Simulation summary

Q: What does r2SCAN give for LiNiFe2O4 [I-4m2, No. 119]?
A: The formation energy from the elements is -1.56 eV/atom.

Q: What does r2SCAN+rVV10 give for La3CI6 [P-1, No. 2]?
A: The formation energy from the elements is -1.54 eV/atom.

Task: estimate the r2SCAN result for Ni4Rh5H3 [Immm, No. 71].
Answer: formation energy from the elements 0.06 eV/atom

Task: estimate the r2SCAN+rVV10 result for ZrTiN2I2 [Pmm2].
Answer: formation energy from the elements -1.50 eV/atom

Q: What does PBE give for MnCuSb (copper manganese antimonide) [F-43m, No. 216]?
A: The formation energy from the elements is 0.12 eV/atom.

Task: estimate the r2SCAN+rVV10 result for AuScSe2 [R-3m, No. 166].
Answer: formation energy from the elements -1.15 eV/atom

Q: What does r2SCAN give for Os4Al13 [C2/m, No. 12]?
A: The formation energy from the elements is -0.50 eV/atom.

Task: estimate the PBE result for AgVO3 (silver metavanadate) [C2/c, No. 15].
Answer: formation energy from the elements -1.70 eV/atom

Task: estimate the r2SCAN+rVV10 result for P2O5 (phosphorus pentoxide) [Pmn2_1, No. 31].
Answer: formation energy from the elements -2.09 eV/atom
As measured, P4O10 (phase not stated) has a formation enthalpy of -713.2 kcal/mol (298 K, relative to white phosphorus).

Task: estimate the r2SCAN result for Ni5Ge3 [C2/c, No. 15].
Answer: formation energy from the elements -0.27 eV/atom

Q: What does r2SCAN+U give for Fe3TiO6 [P1, No. 1]?
A: The formation energy from the elements is -2.13 eV/atom.

Task: estimate the PBE result for Li2SnN2 [P-3m1, No. 164].
Answer: formation energy from the elements -0.24 eV/atom

Q: What does r2SCAN give for Os2WTe3 [P4/mmm, No. 123]?
A: The formation energy from the elements is 1.48 eV/atom.

Q: What does r2SCAN+rVV10 give for BaOsNbO6 [P312, No. 149]?
A: The formation energy from the elements is -2.37 eV/atom.

Task: estimate the r2SCAN result for BaPbCu2O4 [I4mm, No. 107].
Answer: formation energy from the elements -1.35 eV/atom

Task: estimate the r2SCAN result for NaMgI3 [C2/m, No. 12].
Answer: formation energy from the elements -1.29 eV/atom

Task: estimate the r2SCAN result for EuNbN2 [Fd-3m, No. 227].
Answer: formation energy from the elements -1.32 eV/atom

Q: What does r2SCAN+rVV10 give for NaAgIn2Te4 [I-42m]?
A: The formation energy from the elements is -0.48 eV/atom.

Q: What does r2SCAN give for KPrS2 [R-3m, No. 166]?
A: The formation energy from the elements is -2.14 eV/atom.

Q: What does r2SCAN+U give for CoFeF6 [P2/c]?
A: The formation energy from the elements is -2.38 eV/atom.

Task: estimate the HSE06 result for Cs2Zn3Se4 [Ibam, No. 72].
Answer: formation energy from the elements -1.07 eV/atom

Q: What does r2SCAN give for ScNi2Si3 [I4/mmm, No. 139]?
A: The formation energy from the elements is -0.68 eV/atom.

Task: estimate the r2SCAN result for rutile-type silica (spin polarization neglected).
Answer: formation energy from the elements -2.88 eV/atom
As measured, SiO2 (stishovite, P42/mnm) has a formation enthalpy of -874.4 kJ/mol (298 K).

Task: estimate the HSEsol result for KAg2SbS4 [I-42m].
Answer: formation energy from the elements -0.46 eV/atom

Task: estimate the HSE06 result for anatase-type tantalum oxynitride.
Answer: formation energy from the elements -1.97 eV/atom

Q: What does r2SCAN give for ScAlCO [R-3m, No. 166]?
A: The formation energy from the elements is -1.76 eV/atom.

Task: estimate the r2SCAN+rVV10 result for RaSrTe4 [I422, No. 97].
Answer: formation energy from the elements -1.32 eV/atom

Task: estimate the PBE result for PtO2 (platinum dioxide) [P-3m1, No. 164].
Answer: formation energy from the elements -0.48 eV/atom
Experiment gives PtO2 (phase not stated) a formation enthalpy of -134 kJ/mol (298 K).

Q: What does r2SCAN give for ScMn4Ga8 [I4/mmm]?
A: The formation energy from the elements is -0.25 eV/atom.

Q: What does r2SCAN give for BaNi(CO3)2 [P-31c]?
A: The formation energy from the elements is -1.89 eV/atom.

Q: What does r2SCAN give for MgB4C2N2 [Cmce]?
A: The formation energy from the elements is -0.69 eV/atom.

Q: What does r2SCAN give for LuPaIr2 [Cm, No. 8]?
A: The formation energy from the elements is -1.00 eV/atom.